Computed values

GaP, (110) thin film, thickness ≈ 12 Å, Sb substituted for the outermost P | PW91 | valence band maximum below the vacuum level: 4.00 eV
SnPb2Se3 [Immm, #71], (100) surface plane, slab thickness = 8.5 Å | HSE06 | valence band maximum below the vacuum level: 4.84 eV
rutile HfO2, (001) surface plane, slab thickness = 6.4 Å | PBE | valence band maximum below the vacuum level: 6.47 eV
alpha-CdSO4, (100) surface plane, slab thickness = 6.5 Å | PBEsol | valence band maximum below the vacuum level: 7.66 eV
PbI2, freestanding sheet | r2SCAN | valence band maximum below the vacuum level: 6.57 eV
ordered Mg0.5Cd0.25Zn0.25O [P3m1, #156], (11-20) surface plane, slab thickness = 6.7 Å | PBE | valence band maximum below the vacuum level: 5.77 eV
ordered YSc1.5Al0.5N3 [C2/m, #12], (010) surface plane, slab thickness = 14.6 Å | B3LYP | valence band maximum below the vacuum level: 3.45 eV
CaC2 [Cmcm, #63], (001) surface plane, slab thickness = 9.5 Å | PBE | valence band maximum below the vacuum level: 2.18 eV
Ga2AlSb3 [P3m1], (11-20) surface, 8.8 Å film | LDA | valence band maximum below the vacuum level: 4.72 eV
CdZnSeTe [P3m1], (11-20) surface, 4.3 Å film | PBE+D3(BJ) | valence band maximum below the vacuum level: 5.61 eV
GeSb2SeTe3, freestanding sheet | PBEsol (remark: doubtful) | valence band maximum below the vacuum level: 4.33 eV
AlGaInP3 [P3m1, #156], (11-20) surface plane, slab thickness = 4.0 Å | LDA | valence band maximum below the vacuum level: 5.88 eV
SnS2 [I-42d, #122], (110) surface plane, slab thickness = 11.7 Å | r2SCAN | valence band maximum below the vacuum level: 6.78 eV; vs measured: SnS2 (P-3m1): ionisation energy 6.44 eV (single crystal, 300 K, slight surface contamination, possible band bending, XPS)
ScBiSb2Te6, neutral Te vacancy (site 4 of 6) in a sheet, 20-atom cell | PBE (remark: doubtful) | valence band maximum below the vacuum level: 4.69 eV
w-AlN, (10-10) surface plane, slab thickness = 13.5 Å | PBEsol | valence band maximum below the vacuum level: 5.72 eV; vs measured: AlN (P63mc): ionisation energy 9.5 eV (air-exposed epitaxial film, unchanged after sputter and anneal, synchrotron ARUPS)
Al2PAs [R3m], (11-20) surface, 9.9 Å film | HSE06 | valence band maximum below the vacuum level: 5.96 eV